Calculated properties

Calculations on VCrGe2O8 in Imm2 with TM (remark: doubtful: it includes the strain energy of another functional's geometry) yield a ΔH$_{mix}$ relative to CrGeO$_4$ (I41md) and VGeO$_4$ (I41md) of 5.755 meV per atom.